DFT-HSE06 run on YMoO3 [Pnma] finished: calculated direct band gap = 2.67 eV